Simulation summary

| crystal | space group | case | method | result | expt. |
|---|---|---|---|---|---|
| Ba2CaCu2Tl2O8 | I4/mmm | - | r²SCAN | unit cell dimension a 3.846 Å; c-axis length 30.00 Å; ρ_calc 7.322 g/cc; mean nearest-neighbour distance 2.109 Å; distance from calcium to the closest atom in its first coordination shell 2.475 Å; maximum first-shell bond length around calcium 2.475 Å | a = 3.85 Å (Tl-2212, single crystal, self-flux grown, nominal oxygen content), density = 7.46 g/cm³ |
| HfTi2SnS8 | P3m1 | at a pressure of 2 GPa | HSE06+D3 | unit cell dimension a 3.492 Å; c-axis length 22.90 Å; ρ_calc 4.459 g/cc; mean nearest-neighbour distance 2.466 Å; distance from hafnium to the closest atom in its first coordination shell 2.500 Å; maximum first-shell bond length around hafnium 2.502 Å | - |